Computed values

Q: What does r2SCAN give for Ce2Fe12Co5 (space group R-3m)?
A: The formation energy from the elements is -0.01 eV per atom.

Q: What does r2SCAN give for RaIn$_2$F$_8$ (space group C2/m, monoclinic)?
A: The formation energy from the elements is -3.19 eV per atom.

Task: estimate the r2SCAN result for BiScO3 (space group Pcca).
Answer: formation energy from the elements -2.48 eV per atom

Task: estimate the r2SCAN result for Hf2TiNi2Pd2As4 (space group Pm).
Answer: formation energy from the elements -0.79 eV per atom

Q: What does r2SCAN give for KGe (potassium monogermanide) (space group I4$_1$/acd, tetragonal)?
A: The formation energy from the elements is -0.28 eV per atom.

Q: What does r2SCAN give for Y$_2$CSe (space group P6$_3$/mmc, hexagonal)?
A: The formation energy from the elements is -1.40 eV per atom.

Q: What does r2SCAN+rVV10 give for Li$_3$Ba$_6$I$_{14}$ (space group P3, trigonal)?
A: The formation energy from the elements is -1.85 eV per atom.

Task: estimate the r2SCAN result for SrPd4Sb2 (space group P42/mnm).
Answer: formation energy from the elements -0.67 eV per atom

Task: estimate the r2SCAN result for Pd$_3$Au$_4$Zn (space group C2/m, monoclinic).
Answer: formation energy from the elements -0.16 eV per atom

Q: What does r2SCAN give for Sr3CuAu3 (space group C2/m)?
A: The formation energy from the elements is -0.66 eV per atom.

Q: What does r2SCAN give for MgPd12Ag3 (space group P4/mmm)?
A: The formation energy from the elements is -0.14 eV per atom.

Task: estimate the r2SCAN result for Li2YAlGe2 (space group Pmc21).
Answer: formation energy from the elements -0.59 eV per atom